DFT results

We ran RPBE//rev-vdW-DF2 on Ru(CO)<sub>2</sub>* → Ru(CO)* + CO* on Ru(0001) precovered with 11.8 O atoms/nm² (slab area 1.02 × 10⁻¹⁴ cm² per cell) (remark: the barrier may be too high, as the path starts above the reactants' lowest state; the saddle has no imaginary mode on a rigid slab; the barrier may be too low, as DFT didn't follow the whole path) and found that its activation barrier from the adsorbed reactant is 1.00 eV, its reverse activation barrier from the separately adsorbed products is 1.21 eV and its energy of the transition state less that on the clean surface, both relative to the gas is 1.85 eV.

When gaseous SiHF3 (name: trifluorosilane) is calculated with r2SCAN-D4//ωB97X-D3(BJ) (remark: this method's mean absolute error is over its lab check's limit), the vertical ionization energy is 13.76 eV.

We ran r2SCAN+rVV10 on the band of the umbrella of GeH3 bonded to Si (one mode per cell) at the reacting site after the step GeH4(g) → GeH3* + H* (at two neighbouring top atoms (bare Si and bare Si)) on otherwise H-saturated Si(111) surface (computational cell 1.2 nm² in area) (remark: the product may have lower forms) and found that its harmonic wavenumber is 776 cm-1 and its harmonic wavenumber with D in place of H is 557 cm-1.

We ran PBEsol on rescaled r2SCAN geometries (VASP) on S on Al's site at the intrinsic stacking fault on (111) in Al in Fm-3m (remark: not checked against measurements; a lower structure may be missing) and found that its segregation energy (on the site nearest the fault plane, negative if bound) is -0.237 eV.

We ran ωB97M-V//ωB97X-D3(BJ) on the gas-phase dissociation Fe(PF3)3⁻ → Fe(PF3)2 + PF3⁻ (remark: not checked against measurements; a ground state's spin is unsure) and found that its dissociation energy at 0 K is 3.67 eV.

We ran HSE06 (relaxed in HSE06) on interstitial O in amorphous In-Zn oxide (In:Zn = 1:1) (remark: a learned potential made the glass; not checked against measurements, and a related check on crystals missed; the sites that gave a value needn't be typical) and found that its standard deviation over sites of the transition level (0/-1) is 0.19 eV and its standard deviation over sites of the transition level above valence band (0/-1) is 0.23 eV.

When Br substituting for Te in free-standing monolayer GaTe is calculated with rev-vdW-DF2 (remark: not checked against measurements), the formation energy when neutral (from solid Br and solid Te) is 0.61 eV.

We ran scalar-relativistic r2SCAN on a two-atom system of uncharged Zr and Xe in free space (lowest-energy spin-unrestricted solution found) and found that its expectation value of S² (0.8 Å apart) is 0.00, its expectation value of S² (0.9 Å apart) is 0.00, its expectation value of S² (1 Å apart) is 2.01, its expectation value of S² (1.1 Å apart) is 2.01, its expectation value of S² (1.2 Å apart) is 0.00 and its expectation value of S² (1.3 Å apart) is 2.01.